DFT results

- ScNi6P4 (space group P-6m2): r2SCAN free-carrier plasma energy without interband screening 3.31 eV, minimum unscreened ħω_p over polarizations 3.00 eV, lowest plasmon energy 20.33 eV, solar energy absorption of an opaque layer 47 %, visible light transmittance of a 10 nm film 33 %, spectral width of the indefinite-permittivity range 0.00 eV
- Cs2 Dy1 Np3 O12 (space group R-3m): r2SCAN mean atomic volume 19 Å³/atom
- Ca1 Cl6 Zr1 (space group C2/m): r²SCAN+rVV10 mean Bader basin volume V_Bader of Ca 13.3 Å³, mean Bader basin volume V_Bader of Zr 11.6 Å³, mean Bader basin volume V_Bader of Cl 31.9 Å³
- TaV3Se8 (space group R-3m): r²SCAN+rVV10 Ta 5d orbital occupancy per atom 3.7, V 3d orbital occupancy per atom 3.7, barycentre of the filled part of the V 3d band referenced to the Fermi energy -2.31 eV, Se 4p orbital occupancy per atom 4.4, barycentre of the filled part of the Se 4p band referenced to the Fermi energy -3.23 eV
- Ca1 Co1 Fe1 Ge2 (space group I-4m2): r2SCAN ΔEf -0.3 eV per atom
- Br1 Cl1 Eu1 (space group Pnma): r²SCAN+rVV10 energy above the ground-state hull 0.0 meV atom⁻¹, cohesive energy of the solid 4.35 eV per atom, density ρ 5.65 g/cm^3
- Cr1 Cu2 Ga1 O4 (space group P-3m1): r²SCAN+U shifted to the HSE06 gap absorption threshold for vertical transitions at α = 1 μm⁻¹ 3.70 eV, calculated offset of the absorption onset above the band gap 0.84 eV, absorption threshold for vertical transitions at α = 10 μm⁻¹ 3.92 eV, direct absorption coefficient at 589 nm 0.00 per μm, theoretical maximum power conversion efficiency of a 0.5 μm thick solar cell from direct absorption 0.7 %
- Ba1 Pd2 Sb1 Sn1 (space group P4/nmm): r2SCAN maximum ρλ over the transport axes 26.8 ×10⁻¹⁶ Ω m²